Calculated properties

AsCsH(010) surface (C2/m), 11.3 Å thick by LDA (remark: doubtful: it includes the strain energy of another functional's geometry) => surface energy σ 0.43 J/m²
CsCl-type HfRu(110) surface, 13.6 Å thick by r2SCAN => surface energy σ 2.58 J/m²
La$_{3}$Pd(100) surface (Pnma), 10.8 Å thick by rev-vdW-DF2 (remark: doubtful: it includes the strain energy of another functional's geometry) => surface energy σ 1.01 J/m²
InPd$_{2}$Sb(001) surface (P2$_{1}$/c), 15.4 Å thick by r2SCAN => surface energy σ 1.23 J/m²